Within PET-OMat-S (machine-learned potential), Ga3AlCu2Pt8La2 [Pm] is found to have a shear sound speed (polycrystalline) of 1.668 km/s and a Θ_D (elastic) of 214.6 K.